Simulation summary

Within r2SCAN, harmonic, Cu4Cd2Zn in R-3 (element: Zn) is found to have a root-mean-square displacement of Zn along one axis at 298 K by r2SCAN of 0.121 Å. Within r2SCAN, harmonic, IrZn5 in P3m1 (element: Zn) is found to have a root-mean-square displacement of Zn along one axis at 298 K by r2SCAN of 0.105 Å.